Simulation summary

1. FeNiGe2 (Pmc21): DFT-PBE ΔHf -0.18 eV per atom
2. Ga2PBr (P3m1): DFT (LDA) average DOS within approximately ±0.4 eV of the Fermi level 0.161 states/eV per atom
3. CaHfCo5Ni5 (Cmm2): MACE-MPA-0 (machine-learned potential) volume per atom 13.4 Å³/atom
4. ZrSnSSe3 (P3m1): PBE+D3(BJ) volume per atom 24.4 Å³/atom
5. MgZnSeTe (P3m1): GW (G0W0 from PBE) computed minimum direct band gap 2.698 eV
6. tin sesquioxide (Cmcm): rev-vdW-DF2 volume per atom 14.4 Å³/atom
7. TaNbP2 (P1): PET-OMat-S (machine-learned potential) B0 198 GPa
8. WPdGe (P-62m): DFT (r2SCAN) average DOS within approximately ±0.2 eV of the Fermi level 0.641 states/eV per atom